When monoclinic Cu2 Ge1 Hg1 S4 (C2) is calculated with MACE-MPA-0 (machine-learned potential), the ΔE relative to the I-42m configuration is 16.77 meV atom⁻¹.
When monoclinic Hg3 Mg1 Se4 (Pc) is calculated with LDA (remark: doubtful: it includes the strain energy of another functional's geometry), the ΔE relative to the I-42m configuration is -1.860 meV atom⁻¹.
We ran r2SCAN on orthorhombic Hg3 Te4 Zn1 (Amm2) and found that its ΔE relative to the I-42m configuration is 9.001 meV atom⁻¹.
When monoclinic Cu2 Hg1 Sn1 Te4 (C2) is calculated with SevenNet-l3i5 (machine-learned potential), the ΔE relative to the I-42m configuration is 4.299 meV atom⁻¹.
When orthorhombic Ag1 Al1 Mg2 S4 (Aem2) is calculated with PBEsol, the ΔE relative to the I-42m configuration is 24.49 meV atom⁻¹.
When MgAg2GeTe4 (C2) is calculated with PBEsol, the ΔE relative to the I-42m configuration is -5.765 meV atom⁻¹.
We ran HISS on orthorhombic Cu1 Ga2 Te4 (Aem2) (remark: doubtful: it includes the strain energy of another functional's geometry) and found that its ΔE relative to the I-42m configuration is 13.85 meV atom⁻¹.
We ran HSE06 on orthorhombic Ga1 Hg2 Na1 S4 (Ama2) (remark: doubtful: it includes the strain energy of another functional's geometry) and found that its ΔE relative to the I-42m configuration is 41.48 meV atom⁻¹.
When Rb2CsNbO4 (I-4) is calculated with HSE06 (remark: doubtful: it includes the strain energy of another functional's geometry), the ΔE relative to the I-42m configuration is 15.29 meV atom⁻¹.
When orthorhombic As4 Be1 Ge2 Hg1 (Aem2) is calculated with SOGGA11 (remark: doubtful: it includes the strain energy of another functional's geometry), the ΔE relative to the I-42m configuration is 8.582 meV atom⁻¹.
When orthorhombic Ge1 Ni3 Se4 (Pmm2) is calculated with HSE06 (remark: doubtful: it includes the strain energy of another functional's geometry), the ΔE relative to the I-42m configuration is 33.04 meV atom⁻¹.
When NaZn2AlSe4 (Ama2) is calculated with N12, the ΔE relative to the I-42m configuration is 56.36 meV atom⁻¹.
When In4AsSb3 (Pmm2) is calculated with HSE06 (remark: doubtful: it includes the strain energy of another functional's geometry), the ΔE relative to the I-42m configuration is 2.695 meV atom⁻¹.
When orthorhombic Cd1 Cu2 Se4 Ti1 (Amm2) is calculated with r2SCAN, the ΔE relative to the I-42m configuration is 69.21 meV atom⁻¹.
When LiZn2ScO4 (Ama2) is calculated with AM05 (remark: doubtful: it includes the strain energy of another functional's geometry), the ΔE relative to the I-42m configuration is 15.68 meV atom⁻¹.
We ran PBEsol on AgHg2InSe4 (P1) and found that its ΔE relative to the I-42m configuration is 4.465 meV atom⁻¹.